DFT results

r2SCAN+D3(BJ)-ATM+SOC predicts that the (010) face of Cu2HgGeSSe3 (#8) (t_film = 12.1 Å) (remark: doubtful: it includes the strain energy of another functional's geometry) has a surface energy of 0.61 J m⁻².
DD-PBE0 predicts that MgLa2SiO6 (#87) has a calculated largest energy gap near the Fermi level of 5.290 eV and a calculated HOMO-LUMO energy gap ΔEHL of 5.290 eV.
optB86b-vdW predicts that BaMgInGa3 (#156) has a mean density of states in a window of roughly ±0.4 eV centred on EF of 0.491 states/eV per atom.
r2SCAN predicts that the (110) face of Y5Bi4S (#87) (t_film = 13.6 Å) (remark: doubtful) has a mean density of states in a window of roughly ±0.2 eV centred on EF of 0.266 states/eV per atom.
LDA predicts that the neutral Cu interstitial (Cu(i)) in LaTl2P2S7 (#12) (24 atoms per supercell, pure elements as reference) (remark: doubtful: it includes the strain energy of another functional's geometry) has a defect formation enthalpy ΔHf of 0.89 eV.
PBEsol predicts that SrRuFeGe2 (#119) has a mean density of states in a window of roughly ±0.2 eV centred on EF of 0.783 states/eV per atom, an electron spin polarization in an energy window around EF of -55.46 % and a highest spin moment of any atom of 1.721 μB.
SCAN predicts that an In-for-Sn substitution (In(Sn)) in KSn2I5 (#69) (1 out of 8) (remark: doubtful: the cells may differ in a second way, such as a distortion that only some of them made, so their differences needn't come from the stated change) has a calculated largest energy gap near the Fermi level of 1.338 eV and a calculated HOMO-LUMO energy gap ΔEHL of 0.000 eV.
PET-MAD-S 1.6 (machine-learned potential) predicts that AlB2P2As (#5) has an E_form of -0.26 eV atom⁻¹.